First-principles data

LSO (lutetium orthosilicate), antisite Si on the Lu sublattice (Si_Lu) | r2SCAN, against HSE06's band edges | donor level below the CBM: 2.03 eV | acceptor ionization energy: 4.43 eV | energy separation between the deepest defect level and the nearest band edge: 2.03 eV
FeZn23Cd8Te32 (P-42m, #111) | r2SCAN+rVV10 | modulus of elasticity in shear: 21 GPa | Young's modulus: 55 GPa
ordered Mg0.5Cd0.5Se (P-4m2, #115) | HSE | computed direct band gap: 2.49 eV | computed band gap with SOC: 2.36 eV
PdFe5 (Cmmm, #65) | r²SCAN | cell volume per atom: 13 Å^3/atom
rock-salt tin antimonide | r2SCAN+rVV10 | modulus of elasticity in shear: 33 GPa | Young's modulus: 83 GPa
BeHfB (P63/mmc, #194), (10-12) facet | r²SCAN | work function φ: 4.2 eV
SnC6P2H18Cl4 (P21/c), (010) surface | r2SCAN+rVV10 | surface energy σ: 0.2 J m-2
ordered Cd0.5Zn0.5GeP2 (I-4, #82) | NEVPT2 | Co²⁺ ⁴A_2 → ⁴T_1(F) transition energy: 1.105 eV | d–d excitation energy to the ⁴T_1(P) state of Co(II): 2.48 eV
OsSb (P63/mmc, #194) | r²SCAN | modulus of elasticity in shear: 71 GPa | Young's modulus: 190 GPa
olivine-type SnCa2S4 | r2SCAN+rVV10 | cell volume per atom: 26 Å^3/atom
Rh2Ge (Pnma, #62) | r²SCAN | computed E_gap: 0.0 eV
Cd3PCl3 (P-3m1, #164) | r2SCAN+rVV10 | density: 4.39 g/cm³ | energy relative to competing phases: 3 meV per atom | E_coh per atom: 2.60 eV/atom [experiment: Cd3PCl3 (trigonal, P-3): density 4.4 g/cm³ (powder, measured density)]
ScAsTe4 (Cmc21), no spin | rev-vdW-DF2 | enthalpy of formation: -0.5 eV/atom
Na2SnBi (P4/mmm) | r2SCAN+rVV10 | net magnetization: 0.0 μB per atom
Zr3AsTe3 (P63/m, #176) | r2SCAN+rVV10 | computed E_gap: 0.0 eV
ZnMg2Te3 (Cmc21, #36) | r²SCAN | enthalpy of formation: -0.9 eV/atom